With DFT (PBEsol), we obtain for RbNa2AsF6 (Fm-3m) a reflectance at 589 nm of 5.460 %, a refractive index at a wavelength of 589 nm of 1.610, a k (589 nm) of 0.000, a refractive index at a wavelength of 193 nm of 1.460 and a k (193 nm) of 0.205. Calculations on MgNa2Br2Cl2 (I4/mmm) with DFT (PBEsol) yield a mh* (harmonic average over directions) of 1.370 m_e. With rMS-RPBEl, we obtain for CoFeHf2 (P4/mmm) (remark: doubtful: it includes the strain energy of another functional's geometry) an E_f of -0.40 eV atom⁻¹. With DFT (PBEsol), we obtain for PdNi (Cmcm) (spins alternating (100) planes) a D(E) averaged from about 0.4 eV below to about 0.4 eV above EF of 1.889 states/eV per atom, a maximum local spin moment of 0.701 μ_B and an energy with respect to the ferromagnetically initialized state of 41.88 meV per Ni atom.